{"formula": "Al3AgTi", "sg": "P3m1", "xc": "HSE06", "calculated band gap [eV]": 0.00}